DFT results

Task: estimate the r2SCAN result for SrSnZr2O6 (R3).
Answer: elastic constant C33 65.06 GPa, elastic constant C44 30.96 GPa, Poisson's ratio (Hill average) 0.299, longitudinal speed of sound in a polycrystal 4.940 km/s, transverse speed of sound in a polycrystal 2.643 km/s and elastic Debye temperature 349.3 K

Q: What does r²SCAN+D3(BJ) give for trigonal Al3Se2S (P3m1, no. 156) (external pressure of 3 GPa)?
A: The elastic constant C33 is 78.01 GPa, the elastic constant C44 is 18.78 GPa and the Poisson's ratio (Hill average) is 0.274.

Q: What does r2SCAN give for rhombohedral Ti2MoCo6Ni3 (R3m, no. 160)?
A: The elastic constant C33 is 462.8 GPa, the elastic constant C44 is 108.8 GPa, the Poisson's ratio (Hill average) is 0.284, the longitudinal speed of sound in a polycrystal is 6.792 km/s, the transverse speed of sound in a polycrystal is 3.730 km/s and the elastic Debye temperature is 552.8 K.

Q: What does r2SCAN give for V4Fe2NiPtSn4 (I-4) (on the lattice of Nb4Fe2NiPtSn4)?
A: The elastic constant C33 is 188.9 GPa, the elastic constant C44 is 29.93 GPa, the Poisson's ratio (Hill average) is 0.360, the longitudinal speed of sound in a polycrystal is 4.379 km/s, the transverse speed of sound in a polycrystal is 2.045 km/s and the elastic Debye temperature is 260.3 K.